{"formula": "ordered Ge0.5Si0.5O2", "sg": "No. 65", "case": "Cl_O defect (next to 2 Ge and 1 Si), site fraction 1/16", "xc": "SevenNet-l3i5 (machine-learned potential)", "ΔE_sub [eV]": 5.11}